DFT results

monoclinic CoGe
functional: r2SCAN + Boltzmann transport
remark: this method missed its lab check
mean free path λ = ρλ/ρ_ph at 295 K, xx component along a: 6.49 nm
mean free path λ = ρλ/ρ_ph at 295 K, yy component along b: 9.81 nm
phonon-limited electron mean free path along zz at 295 K, estimated as ρλ/ρ: 5.12 nm
current-weighted electron mean free path at 295 K, xx, along a: 7.60 nm
current-weighted electron mean free path at 295 K, yy, along b: 11.0 nm
⟨λ⟩_zz at 295 K, current-weighted: 5.95 nm